Formula & Space group & Method & Result \\
\hline
monoclinic Co$_3$FeNi$_2$P$_4$ & Pm & PBE & ρ$_{calc}$ 6.730 g/cm³; mean nearest-neighbor separation 2.180 angstrom; a-axis length 5.864 angstrom; unit-cell parameter b 3.124 angstrom; unit-cell parameter c 6.383 angstrom; angle between the a and c axes of the conventional cell 90.01 ° \\
monoclinic Al$_8$Te$_3$Se$_3$S$_2$ & Pm & r2SCAN+D3(BJ) & ρ$_{calc}$ 3.535 g/cm³; mean nearest-neighbor separation 2.460 angstrom; a-axis length 6.608 angstrom; unit-cell parameter b 3.826 angstrom; unit-cell parameter c 16.72 angstrom; angle between the a and c axes of the conventional cell 90.79 ° \\
tetragonal KPb & P4/mmm & PBEsol & ρ$_{calc}$ 6.061 g/cm³; mean nearest-neighbor separation 3.434 angstrom; average distance from K to its 12 nearest neighbors 3.646 angstrom; average distance from Pb to its 12 nearest neighbors 3.646 angstrom \\
monoclinic YSc$_4$Al$_2$InN$_8$ & Pm & PBEsol & ρ$_{calc}$ 5.141 g/cm³; mean nearest-neighbor separation 2.159 angstrom; a-axis length 5.480 angstrom; unit-cell parameter b 3.148 angstrom; unit-cell parameter c 10.43 angstrom; angle between the a and c axes of the conventional cell 99.31 ° \\